First-principles data

Ru(0001) with 1 ML of H in fcc sites, C atom (in C2H5O; bonded to 3 H and C) of reacted MeCHO (turned into C2H5O (with H from the slab, on Ru)), adsorbed at a surface density of 0.99 × 10¹⁴ per cm² by r²SCAN ΔSCF on r²SCAN+rVV10 geometries (remark: not checked against measurements; other products may be lower) -> initial-state part of the C 1s shift (relative to C bonded to 3 H and C in gaseous MeCHO, after adding the adsorbate-free surface's work function) 0.31 eV
α-cristobalite SiO2 (101) with silanol number α_OH = 4.9 nm⁻² (single silanols), C atom (in a molecule with no bond to the surface; bonded to H, O and C) of intact adsorbed butanal, adsorbed at a surface density of 0.61 × 10¹⁴ per cm² by r²SCAN ΔSCF on r²SCAN+rVV10 geometries (remark: not checked against measurements; at best metastable, as a reacted form is lower) -> initial-state part of the C 1s shift (relative to C bonded to H, O and C in gaseous butanal) 1.27 eV